Calculated properties

| Crystal | Case | Functional | Remark | Mean Br-Ti ICOHP (added Br bonded to 1 Ti) [eV] | Mean Br-Ti bond order ICOBI (added Br bonded to 1 Ti) |
|---|---|---|---|---|---|
| initially clean rutile TiO2(110) with 1.7 adsorbed HBr molecules per nm² | 1.15 nm² surface cell | r2SCAN+rVV10 | from a provisional projection; sensitive to the slab's thickness | -3.82 | 0.88 |